| Formula | Symmetry | Functional | Remark | ΔH_f [eV per atom] |
|---|---|---|---|---|
| BaZrP2 | R-3m | vdW-DF-cx | doubtful: it includes the strain energy of another functional's geometry | -1.28 |
| CsAlSe2 | Ama2 | PBEsol | - | -1.15 |
| TiSiGe | Fdd2 | LDA | doubtful: it includes the strain energy of another functional's geometry | -0.57 |
| Zr6B2CS3 | C2/m | PET-OMat-S (machine-learned potential) | - | -1.25 |